First-principles data

r²SCAN predicts that K2Ag2SnTe4 (Ibam) has a calculated least direct gap of 0.81 eV.
HSE06 gives Pb4Br5Cl3 (Pm) a calculated least direct gap of 4.29 eV.
When PtO2 (phase not stated) is measured, the density is 10200 kg/m³ (298 K). HSE06+D3 predicts that PtO2 (platinum dioxide) (No. 162) has a calculated least direct gap of 1.96 eV, a density of 12.23 g/cm³ and an energy above competing phases of 107 meV/atom.
HSE06 predicts that Cs2CuHgCl6 (No. 136) has a calculated least direct gap of 2.35 eV.
HSE06 predicts that NbSiCl8 (P-1) has a calculated least direct gap of 2.20 eV.
HSE06 predicts that LiBaCl3 (Cmcm) has a calculated least direct gap of 6.29 eV.
HSEsol predicts that KSc2InTe4 (No. 166) has a calculated least direct gap of 1.25 eV, a density of 5.12 g/cm³ and an energy above competing phases of 16 meV/atom.
HSE06 predicts that TlMnF4 (No. 15) has a calculated least direct gap of 3.64 eV.